Compound	Method	Remark	Result
gas-phase reaction RuCl3 → RuCl2 + Cl	a collision-limit estimate on r2SCAN-D4//PBE0-D3(BJ)	not checked against measurements; spin-orbit coupling is treated only roughly	log10 of the upper limit to the high-pressure-limit rate constant (s⁻¹) at 200 °C -15.2; log10 of the upper limit to the high-pressure-limit rate constant (s⁻¹) at 300 °C -9.9; log10 of the upper limit to the high-pressure-limit rate constant (s⁻¹) at 400 °C -6.1
gas-phase reaction Rh(allyl)(CO)2 → Rh(CO)2 + allyl	a collision-limit estimate on ωB97M(2)//PBE0-D3(BJ)	not checked against measurements	log10 of the upper limit to the high-pressure-limit rate constant (s⁻¹) at 200 °C -18.9; log10 of the upper limit to the high-pressure-limit rate constant (s⁻¹) at 300 °C -12.1; log10 of the upper limit to the high-pressure-limit rate constant (s⁻¹) at 400 °C -7.3
gas-phase reaction SiF4(NH3) → SiF4 + NH3	a collision-limit estimate on ωB97M-V//PBE0-D3(BJ)	not checked against measurements; at the collision or kT/h limit	log10 of the upper limit to the high-pressure-limit rate constant (s⁻¹) at 200 °C 13.0
gas-phase reaction Ta(vinyl)F4 → TaF4 + vinyl	a collision-limit estimate on ωB97M-V//PBE0-D3(BJ)	not checked against measurements	log10 of the upper limit to the high-pressure-limit rate constant (s⁻¹) at 200 °C -16.5; log10 of the upper limit to the high-pressure-limit rate constant (s⁻¹) at 300 °C -10.3; log10 of the upper limit to the high-pressure-limit rate constant (s⁻¹) at 400 °C -6.0
the gas-phase reaction Bi(SiMe3)3 → Bi(SiMe3)2 + SiMe3	a collision-limit estimate on ωB97M(2)//PBE0-D3(BJ)	not checked against measurements	log10 of the upper limit to the high-pressure-limit rate constant (s⁻¹) at 200 °C -6.5; log10 of the upper limit to the high-pressure-limit rate constant (s⁻¹) at 300 °C -1.8; log10 of the upper limit to the high-pressure-limit rate constant (s⁻¹) at 400 °C 1.5
gas-phase reaction SbH2(OSiMe3) → SbH2 + OSiMe3	a collision-limit estimate on CCSD(T)//PBE0-D3(BJ)	not checked against measurements	log10 of the upper limit to the high-pressure-limit rate constant (s⁻¹) at 200 °C -19.1; log10 of the upper limit to the high-pressure-limit rate constant (s⁻¹) at 300 °C -12.5; log10 of the upper limit to the high-pressure-limit rate constant (s⁻¹) at 400 °C -7.9
gas-phase reaction PBr → P + Br	a collision-limit estimate on ωB97M-V//PBE0-D3(BJ)	not checked against measurements	log10 of the upper limit to the high-pressure-limit rate constant (s⁻¹) at 200 °C -14.9; log10 of the upper limit to the high-pressure-limit rate constant (s⁻¹) at 300 °C -9.7; log10 of the upper limit to the high-pressure-limit rate constant (s⁻¹) at 400 °C -6.1
gas-phase reaction HfF2 → HfF + F	a collision-limit estimate on ωB97M-V//PBE0-D3(BJ)	not checked against measurements; spin-orbit coupling is treated only roughly	log10 of the upper limit to the high-pressure-limit rate constant (s⁻¹) at 200 °C -55.7; log10 of the upper limit to the high-pressure-limit rate constant (s⁻¹) at 300 °C -43.2; log10 of the upper limit to the high-pressure-limit rate constant (s⁻¹) at 400 °C -34.4